Q: What does HSE06 give for Zn2CdHg3O6 (P1)?
A: The directionally averaged hole effective mass (harmonic mean) is 0.313 m0.

Q: What does HSE06 give for ZrPtZn (Cmcm)?
A: The V/N is 17.4 A^3/atom.

Q: What does PBEsol give for Ge2SeS2 (Cc) (remark: doubtful: a reported test of magnetic order or of stability may not show what is said of it)?
A: The V/N is 29.4 A^3/atom.

Task: estimate the r²SCAN result for Si2CSn (Fmm2) (+3.6% biaxial strain in the (001) plane) (remark: doubtful: the gap is so narrow that the bands may be crossed or inverted).
Answer: theoretical bandgap 0.06 eV